Calculated properties

r2SCAN+U shifted to the HSE06 gap predicts that monoclinic Mn2Nb3VO12 [Pc] has a static refractive index n(0) of 2.37, an optical permittivity ε_opt of 5.63, an index of refraction at 589 nm of 2.56, an optical anisotropy Δn in the long-wavelength limit of 0.144, a birefringence at a wavelength of 589 nm of 0.184 and a direct absorption onset at α = 1 μm⁻¹ of 2.41 eV. r2SCAN shifted to the HSE06 gap predicts that cubic LiSr2IO6 [Fm-3m] has a static refractive index n(0) of 1.83, an optical permittivity ε_opt of 3.36, an index of refraction at 589 nm of 1.86, an Abbe number of 52, a direct absorption onset at α = 1 μm⁻¹ of 5.51 eV and a calculated E_onset − E_g of 1.01 eV. r2SCAN+rVV10 shifted to the HSE06 gap gives trigonal RbLiSeCl6 [P312] a static refractive index n(0) of 1.99, an optical permittivity ε_opt of 3.96, an index of refraction at 589 nm of 2.10, an optical anisotropy Δn in the long-wavelength limit of 0.024, a birefringence at a wavelength of 589 nm of 0.037 and an Abbe number of 11. r2SCAN+rVV10 shifted to the HSE06 gap gives monoclinic Cs2HfCl4F2 [C2/m] a static refractive index n(0) of 1.69, an optical permittivity ε_opt of 2.85, an index of refraction at 589 nm of 1.71, an optical anisotropy Δn in the long-wavelength limit of 0.083, a birefringence at a wavelength of 589 nm of 0.092 and an Abbe number of 45. r2SCAN shifted to the HSE06 gap gives cubic Mg2OsH6 [Fm-3m] a static refractive index n(0) of 2.18, an optical permittivity ε_opt of 4.73, an index of refraction at 589 nm of 2.23, an Abbe number of 34, a direct absorption onset at α = 1 μm⁻¹ of 5.27 eV and a calculated E_onset − E_g of 0.61 eV. r2SCAN shifted to the HSE06 gap gives tetragonal BaGeN2 [I-42d] a static refractive index n(0) of 2.34, an optical permittivity ε_opt of 5.45, an index of refraction at 589 nm of 2.42, an optical anisotropy Δn in the long-wavelength limit of 0.113, a birefringence at a wavelength of 589 nm of 0.124 and an Abbe number of 21. r2SCAN shifted to the HSE06 gap gives Tb2NpN4 [Pbam] a static refractive index n(0) of 2.71, an optical permittivity ε_opt of 7.35, an index of refraction at 589 nm of 2.87, an optical anisotropy Δn in the long-wavelength limit of 0.057, a birefringence at a wavelength of 589 nm of 0.048 and a direct absorption onset at α = 1 μm⁻¹ of 2.89 eV. r2SCAN shifted to the HSE06 gap predicts that La3CuO2S3 [Pnma] has a static refractive index n(0) of 2.54, an optical permittivity ε_opt of 6.45, an index of refraction at 589 nm of 2.78, an optical anisotropy Δn in the long-wavelength limit of 0.019, a birefringence at a wavelength of 589 nm of 0.038 and a direct absorption onset at α = 1 μm⁻¹ of 2.20 eV.